First-principles data

When the etch step (*NH)2(*O)SiF + H(g) → (*NH)2SiHF + *O• (H• breaking the Si-O back bond, from the Si side; NH in place of two of the site's O neighbours) on α-cristobalite SiO2(101) surface with 4.9 single silanols/nm² (1.63 nm² cell) is calculated with transition-state theory on rev-vdW-DF2//r2SCAN+rVV10 (remark: r2SCAN+rVV10 missed its lab check on barriers; a lower path may exist; semilocal DFT tends to lower or remove radicals' barriers; the saddle may be that of another motion), the log10 of the reaction rate per free site in s⁻¹ from the gas phase at 1 Torr and 25 °C is -29.2, the log10 of the reaction rate per free site in s⁻¹ from the gas phase at 1 Torr and 250 °C is -14.5 and the log10 of the reaction rate per free site in s⁻¹ from the gas phase at 1 Torr and 600 °C is -6.8.